Simulation summary

Compound, Case, Theory, Remark, "Average reaction energy per adsorbate (uncoated surface and gas as reference, negative = favourable) [eV]"
bare Cu(111), "ordered monolayer of the thiol C12H26S (R-SH → RS* + ½ H2, R = dodecyl), 5.21 molecules per nm², 2 per cell", r²SCAN+rVV10 on rev-vdW-DF2 geometries, not checked against measurements; without the metal adatoms that real thiolates bind, -2.32
pristine (-111) facet of monoclinic-phase HfO2, "ordered monolayer of the amine C4H11N (R-NH2 → RNH2*, R = butyl), 4.58 molecules/nm², 2 per cell", r²SCAN+rVV10 on rev-vdW-DF2 geometries, not checked against measurements, -1.49